First-principles data

According to r2SCAN, an O vacancy near the interface of amorphous SiO2 on amorphous InGaZnO4 (0.3 Å into the amorphous SiO2 from interface 1, total charge +2, reaction: H in the O vacancy + H on a nearby anion → the vacancy + H2) (remark: one path at one site in one model; the H2 is bound to the site; not checked against measurements) has an energy difference between final and initial states, E_f − Ei of 1.88 eV.

At the harmonic transition-state theory on optB88-vdW//rev-vdW-DF2 level, the reaction CH3N(CH2)CHCN(CH3)CH3* + O* → CH3N(CH)CHCN(CH3)CH3* + OH* on Co(0001) (remark: the same calculation in rev-vdW-DF2 missed its lab check on barriers) shows a log10 of the forward rate constant in site⁻¹ s⁻¹ at 200 °C and unit coverages of 0.3, a log10 of the forward rate constant in site⁻¹ s⁻¹ at 300 °C and unit coverages of 2.5, a log10 of the forward rate constant in site⁻¹ s⁻¹ at 400 °C and unit coverages of 4.0 and a base-10 logarithm of the per-site reverse rate constant in s⁻¹ at 300 °C and unit coverages of 4.4.

At the CCSD(T)//ωB97X-D3(BJ) level, F⁻ production by DEA to gas-phase MoFCl3 with MoCl3 as the neutral fragment (remark: not checked against measurements) shows a thermochemical reaction threshold ΔE(0 K) of 1.24 eV.

According to RPBE//rev-vdW-DF2, chd adsorbed on W(110) (chd: 1,3-cyclohexadiene) (remark: the same calculation in rev-vdW-DF2 missed its lab check) has an energy of adsorption (negative = exothermic) of -1.13 eV and an energy of formation from CH4(g) and H2(g) of 6.13 eV.

At the DD-r2SCAN level, the point defect Pt(Al) in aluminium nitride (lowest-energy structure taken separately for each charge) (remark: not checked against measurements) shows a (+/0) CTL above the VBM of 2.00 eV, a pressure derivative of the (+1/0) level position above the valence-band maximum of 14 meV/GPa and a pressure coefficient of the energy separation from the (+1/0) level up to the CBM of 30 meV/GPa.

According to r2SCAN-D4//ωB97X-D3(BJ), the gas-phase dissociative electron attachment e⁻ + ZrCl4(AsH3) → ZrCl3(AsH3)⁻ + Cl (remark: not checked against measurements) has a thermochemical reaction threshold ΔE(0 K) of 3.34 eV.

At the CCSD(T)//ωB97X-D3(BJ) level, gaseous CF2=CH (name: 2,2-difluorovinyl radical) (remark: a ground state's spin is unsure) shows an adiabatic ionization potential of 10.32 eV.

According to r2SCAN-D4//ωB97X-D3(BJ), the gas-phase dissociative ionization e⁻ + SiH3(SiMe3) → SiH3⁺ + SiMe3 + 2 e⁻ (remark: not checked against measurements) has a thermochemical reaction threshold ΔE(0 K) of 11.44 eV.

At the TASK on r2SCAN+rVV10 geometries level, a shorted thin-film capacitor of wurtzite-structured Al0.67Sc0.33N(0001) with Ta-terminated TaC(111) as top and bottom electrodes (8 cation layers thick, ordered alloy with minority cations in zigzag chains, rock-salt TaC strained to match the film, abrupt interfaces, single domain) (remark: the same calculation in HSE06 missed its lab check; carriers spilled into the film in r2SCAN+rVV10, so barriers and fields reflect a pinned band edge, not the interface) shows an EC − EF at the interface that the polarisation points away from of 1.17 eV, a conduction-band offset from the electrode Fermi level (P toward the interface) of -0.16 eV, a depth of the valence-band maximum below the electrode Fermi level (P away from the interface) of 2.39 eV and a hole barrier height for polarization directed toward the interface of 3.72 eV.

According to transition-state theory on CCSD(T)//PBE0-D3(BJ), the gas-phase reaction ZrCp2Me2 + NH3 → ZrCp2Me(NH2) + CH4 (remark: not checked against measurements; the barrier from the reactants' complex may be much higher) has a log10 of the rate per molecule in s⁻¹ at a co-reactant partial pressure of 100 Pa and 200 °C of -6.1, a log10 of the rate per molecule in s⁻¹ at a co-reactant partial pressure of 100 Pa and 300 °C of -4.8 and a log10 of the rate per molecule in s⁻¹ at a co-reactant partial pressure of 100 Pa and 400 °C of -3.7.

According to r2SCAN+rVV10, an isolated K atom on suspended single-layer h-BN containing a hexavacancy (one hexagonal ring removed) (remark: this method missed its lab check) has an E_bind at the most favourable binding site, free-atom reference, positive when bound of 3.37 eV, a most favorable site energy measured from bulk potassium of -2.44 eV and an energy change from an adatom on the pristine sheet to the most stable site of -3.17 eV.

At the HSE06 (partly with r2SCAN force constants) + T-matrix and Boltzmann transport level, the point defect Au(Al) in α-aluminium oxide (R-3c, No. 167) (q = +2, without phonon-carrier scattering, orientational average) (remark: the same calculation in r2SCAN missed its lab check on dopants that give free carriers; the defect's scattering is probably a little low; may not be converged in the phonon mesh) shows a kL (300 K, defect conc. 1e17 cm⁻³) of 37.3 W/m·K, a κ_lat(300 K) at a defect concentration of 1×10¹⁸ cm⁻³ of 37.0 W/m·K, a lattice thermal conductivity at room temperature for a defect concentration of 1 × 10¹⁹ cm⁻³ of 34.4 W/m·K, a kph (300 K, defect conc. 1e20 cm⁻³) of 23.8 W/m·K and a lattice thermal conductivity κL (300 K, 1e21 defects/cm³) of 9.86 W/m·K.